DFT results

AgCuCl2 (space group P3m1), on the lattice of AgCuBr2; PBEsol; mean distance to the nearest neighbour: 2.452 Å; mean distance from the Cl site to its 4 nearest neighbours: 2.548 Å
IrSe2 (space group P-3m1), +2.4% biaxial strain in the (0001) plane, other dimensions held; PBE+D3(BJ); mean distance to the nearest neighbour: 2.511 Å; shortest distance from Ir to its first shell of neighbours: 2.511 Å; longest distance from Ir to its first shell of neighbours: 2.511 Å
Zr3S5Te, sheet; PBE; mean distance to the nearest neighbour: 2.609 Å; height between the outermost atoms: 3.339 Å; lattice constant a: 6.466 Å; mean distance from the Zr site to its 5 nearest neighbours: 2.571 Å
ordered PtGe<sub>0.25</sub>Si<sub>0.75</sub> (space group #146), on the lattice of Ni4GeSi3; PBE; mean distance to the nearest neighbour: 2.350 Å; mean distance from the Pt site to its 13 nearest neighbours: 2.646 Å
HfSn2S6, sheet; PBE; mean distance to the nearest neighbour: 2.578 Å; height between the outermost atoms: 2.957 Å; lattice constant a: 3.682 Å; lattice constant b: 19.28 Å; mean distance from the Hf site to its 6 nearest neighbours: 2.578 Å
tetradymite-type Sb<sub>2</sub>SeTe<sub>2</sub>, +1.6% biaxial strain in the (0001) plane, other dimensions held; PBE+D3(BJ); mean distance to the nearest neighbour: 3.009 Å; shortest distance from Te to its first shell of neighbours: 3.005 Å; longest distance from Te to its first shell of neighbours: 3.005 Å
rock-salt zinc(II) oxide (space group #225), +2% biaxial strain in the (111) plane, other dimensions held; PBE; mean distance to the nearest neighbour: 2.198 Å; shortest distance from O to its first shell of neighbours: 2.198 Å; longest distance from O to its first shell of neighbours: 2.198 Å
HfSnSe<sub>2</sub>Te<sub>2</sub>, free-standing 2D crystal; PBE; mean distance to the nearest neighbour: 2.757 Å; height between the outermost atoms: 3.419 Å; lattice constant a: 3.867 Å; lattice constant b: 7.035 Å; mean distance from the Sn site to its 6 nearest neighbours: 2.903 Å
BaGaBO<sub>3</sub>H<sub>2</sub> (space group #176), on the lattice of BaGaBO3F2; PBEsol; mean distance to the nearest neighbour: 1.700 Å; mean distance from the H site to its first shell of neighbours: 1.739 Å
SbInSeTe2 (space group R3m), on the lattice of SbGaSeTe2; PBE+D3(BJ); mean distance to the nearest neighbour: 2.892 Å; mean distance from the In site to its 6 nearest neighbours: 2.864 Å
scandium bismuthide (space group #225), on the lattice of ScSb; PBE; mean distance to the nearest neighbour: 2.945 Å; mean distance from the Bi site to its 6 nearest neighbours: 2.945 Å
ordered In<sub>0.6</sub>Ga<sub>0.4</sub>P<sub>0.2</sub>As<sub>0.8</sub> (space group #44), +4.5% shear strain between [001] and [010]; PBE; mean distance to the nearest neighbour: 2.551 Å; shortest distance from P to its first shell of neighbours: 2.462 Å; longest distance from P to its first shell of neighbours: 2.609 Å
ordered Rb<sub>0.5</sub>K<sub>0.5</sub>Au<sub>3</sub>S<sub>2</sub> (space group #8), -2.25% uniaxial strain along [001], other dimensions held; PBE; mean distance to the nearest neighbour: 2.488 Å; shortest distance from K to its first shell of neighbours: 3.232 Å; longest distance from K to its first shell of neighbours: 3.988 Å
Ga<sub>6</sub>SbBi<sub>5</sub> (space group #25), +2.4% uniaxial strain along [100], other dimensions held; r2SCAN; mean distance to the nearest neighbour: 2.738 Å; shortest distance from Bi to its first shell of neighbours: 2.756 Å; longest distance from Bi to its first shell of neighbours: 2.775 Å
HfTi<sub>2</sub>Se<sub>6</sub>, free-standing 2D crystal, +2.4% uniaxial strain in its plane, at right angles to a shortest lattice vector, other dimensions held; PBEsol; mean distance to the nearest neighbour: 2.564 Å; height between the outermost atoms: 3.087 Å; shortest distance from Hf to its first shell of neighbours: 2.630 Å; longest distance from Hf to its first shell of neighbours: 2.645 Å
V<sub>3</sub>Mn (space group #65), +2.4% uniaxial strain along [001], other dimensions held; PBE; mean distance to the nearest neighbour: 2.484 Å; shortest distance from Mn to its first shell of neighbours: 2.453 Å; longest distance from Mn to its first shell of neighbours: 2.926 Å
Ti<sub>2</sub>CSi (space group #166), +1.6% biaxial strain in the (0001) plane, other dimensions held; PBEsol; mean distance to the nearest neighbour: 2.270 Å; shortest distance from Si to its first shell of neighbours: 2.720 Å; longest distance from Si to its first shell of neighbours: 3.075 Å
NbWS<sub>4</sub>, free-standing 2D crystal, +2.4% biaxial strain in its plane; r2SCAN; mean distance to the nearest neighbour: 2.439 Å; height between the outermost atoms: 3.066 Å; shortest distance from W to its first shell of neighbours: 2.424 Å; longest distance from W to its first shell of neighbours: 2.443 Å
MnFeBr<sub>4</sub>, free-standing 2D crystal, +4% uniaxial strain in its plane, at right angles to a shortest lattice vector, other dimensions held; PBEsol; mean distance to the nearest neighbour: 2.616 Å; height between the outermost atoms: 2.931 Å; shortest distance from Br to its first shell of neighbours: 2.594 Å; longest distance from Br to its first shell of neighbours: 2.705 Å
MoSeTe (space group R3m), +4.5% shear strain between [1-100] and [0001]; PBE+D3(BJ); mean distance to the nearest neighbour: 2.588 Å; shortest distance from Mo to its first shell of neighbours: 2.529 Å; longest distance from Mo to its first shell of neighbours: 2.719 Å
TiVHfS6, sheet; PBEsol; mean distance to the nearest neighbour: 2.389 Å; height between the outermost atoms: 2.961 Å; lattice constant a: 3.372 Å; lattice constant b: 17.54 Å; mean distance from the Hf site to its 6 nearest neighbours: 2.500 Å
TiMoTe<sub>4</sub> (space group #187), +1.5% shear strain between [11-20] and [0001]; rVV10; mean distance to the nearest neighbour: 2.788 Å; shortest distance from Mo to its first shell of neighbours: 2.782 Å; longest distance from Mo to its first shell of neighbours: 2.784 Å
AgSbCl4 (space group C2/m), +3% biaxial strain in the (100) plane, other dimensions held; PBE+D3(BJ); mean distance to the nearest neighbour: 2.685 Å; shortest distance from Cl to its first shell of neighbours: 2.645 Å; longest distance from Cl to its first shell of neighbours: 3.018 Å
tantala (space group #59), +2.25% uniaxial strain along [010], other dimensions held; PBEsol; mean distance to the nearest neighbour: 1.950 Å; shortest distance from Ta to its first shell of neighbours: 1.928 Å; longest distance from Ta to its first shell of neighbours: 2.246 Å